Simulation summary

Compound; Symmetry; System; Functional; Remark; Result
Nb; Im-3m, cubic; hop of a single Ru impurity into an adjacent Nb vacancy, jump distance 2.86 Å, fractional displacement (0.5, 0.5, 0.5); r²SCAN; not checked against measurements; migration barrier 1.35 eV
titanium silicide (Ti5Si3); P63/mcm, hexagonal; migration of a lattice Ti atom into a neighboring V_Ti site, Ti(6g) → equivalent site, jump length 3.16 Å, fractional displacement (0, 0.25, 0.5); r²SCAN; "not checked against measurements; not relaxed in its magnetic state"; migration barrier 2.06 eV
lanthanum silicide (LaSi2); I41/amd, tetragonal; migration of a lattice La atom into a neighboring V_La site, jump distance 4.07 Å, fractional displacement (0, -0.5, 0.25); RPBE; not checked against measurements; migration barrier 3.05 eV
Ta; Im-3m, cubic; hop of a single Nb impurity into an adjacent Ta vacancy, jump distance 2.86 Å, fractional displacement (0.5, 0.5, 0.5); PBEsol; not checked against measurements; migration barrier 0.61 eV
W; Im-3m, cubic; hop of a single Pt impurity into an adjacent W vacancy, jump distance 2.74 Å, fractional displacement (0.5, 0.5, 0.5); RPBE; not checked against measurements; migration barrier 0.82 eV
Ru; P63/mmc, hexagonal; hop of a single In impurity into an adjacent Ru vacancy, jump distance 2.64 Å, fractional displacement (0.33, 0.67, 0.5); RPBE; not checked against measurements; migration barrier 0.78 eV
ruthenium silicide (Ru2Si); Pnma, orthorhombic; migration of a lattice Ru atom into a neighboring V_Ru site, 2.75 Å hop, Δr = (-0.35, 0, 0.28) in fractional coordinates, Ru 4c site (NN Si, 2.45 Å) → Ru 4c site (NN Si, 2.44 Å); r²SCAN; "not checked against measurements; may depend on the cell's size"; "migration barrier 1.60 eV; saddle-point energy relative to the final state of the forward jump 1.41 eV"
TiSi2; Cmcm; jump of one host Ti atom into a neighboring Ti vacancy, 3.57 Å jump with fractional vector 0, 0, 1; r²SCAN; not checked against measurements; migration barrier 5.74 eV
iridium silicide (IrSi); Pnma, orthorhombic; migration of a lattice Ir atom into a neighboring V_Ir site, jump distance 2.83 Å, fractional displacement (-0.5, 0, 0.09); RPBE; "not checked against measurements; the crystal distorts easily, so it may depend on the cell; may depend on the cell's size; another atom leaves its site on the way"; migration barrier 2.44 eV
Pt2Si; I4/mmm; jump of one host Pt atom into a neighboring Pt vacancy, 2.79 Å jump with fractional vector -0.5, 0.5, 0; PBEsol; "not checked against measurements; the jump passes through an intermediate minimum"; migration barrier 1.29 eV
scandium silicide (ScSi); Cmcm, orthorhombic; migration of a lattice Sc atom into a neighboring V_Sc site, jump distance 3.31 Å, fractional displacement (0, 0.28, -0.5); RPBE; not checked against measurements; migration barrier 2.67 eV
Mo; Im-3m, cubic; hop of a single Pd impurity into an adjacent Mo vacancy, jump distance 2.73 Å, fractional displacement (0.5, 0.5, 0.5); RPBE; not checked against measurements; migration barrier 0.67 eV
Ag; Fm-3m, cubic; hop of a single Cr impurity into an adjacent Ag vacancy, jump distance 2.9 Å, fractional displacement (0, 0.5, 0.5); r²SCAN; not checked against measurements; migration barrier 0.60 eV
Cu; Fm-3m, cubic; hop of a single Re impurity into an adjacent Cu vacancy, jump distance 2.53 Å, fractional displacement (0, 0.5, 0.5); r²SCAN; "not checked against measurements; not relaxed in its magnetic state"; migration barrier 1.05 eV
Pt2Al3 intermetallic; P-3m1, trigonal; migration of a lattice Al atom into a neighboring V_Al site, 3.04 Å hop of Al from Wyckoff position 1a to Wyckoff position 2d, jump vector (0.33, 0.67, -0.35) in fractional coordinates; RPBE; not checked against measurements; "migration barrier 0.75 eV; saddle-point energy relative to the final state of the forward jump 1.12 eV"
Al8Mo3; C2/m; jump of one host Mo atom into a neighboring Mo vacancy, 3.33 Å jump with fractional vector -0.19, 0, -0.32, from the 4i Mo site to an equivalent one, cell with β = 101°; r²SCAN; not checked against measurements; migration barrier 3.62 eV
Au; Fm-3m, cubic; hop of a single Cr impurity into an adjacent Au vacancy, jump distance 2.92 Å, fractional displacement (0, 0.5, 0.5); RPBE; not checked against measurements; migration barrier 0.67 eV
nickel silicide (Ni3Si); Pm-3m, cubic; migration of a lattice Ni atom into a neighboring V_Ni site, jump distance 2.45 Å, fractional displacement (0.5, 0, 0.5); PBEsol; "not checked against measurements; not relaxed in its magnetic state"; migration barrier 1.15 eV
Mo5Si3; I4/mcm; jump of one host Si atom into a neighboring Si vacancy, 3.79 Å jump with fractional vector -0.17, -0.33, 0.25, from the 8h Si site to the 4a Si site; RPBE; not checked against measurements; "migration barrier 5.31 eV; saddle-point energy relative to the final state of the forward jump 4.68 eV"
lutetium silicide (LuSi); Cmcm, orthorhombic; migration of a lattice Lu atom into a neighboring V_Lu site, jump distance 3.43 Å, fractional displacement (0, -0.28, -0.5); RPBE; not checked against measurements; migration barrier 2.76 eV
Ru2Al3 intermetallic; I4/mmm, tetragonal; migration of a lattice Al atom into a neighboring V_Al site, Al(2a) → Al(4e) jump, d = 2.77 Å, fractional displacement (0, 0, -0.19); PBEsol; not checked against measurements; "migration barrier 1.99 eV; saddle-point energy relative to the final state of the forward jump 0.58 eV"
Rh; Fm-3m, cubic; hop of a single Ir impurity into an adjacent Rh vacancy, jump distance 2.69 Å, fractional displacement (0, 0.5, 0.5); PBEsol; not checked against measurements; migration barrier 2.40 eV
rhodium silicide (RhSi); Pnma, orthorhombic; migration of a lattice Si atom into a neighboring V_Si site, jump distance 3.71 Å, fractional displacement (-0.5, 0, -0.39); PBEsol; not checked against measurements; migration barrier 2.88 eV
Ir; Fm-3m, cubic; hop of a single Co impurity into an adjacent Ir vacancy, jump distance 2.72 Å, fractional displacement (0, 0.5, 0.5); r²SCAN; "not checked against measurements; the saddle point is unconfirmed"; migration barrier 1.19 eV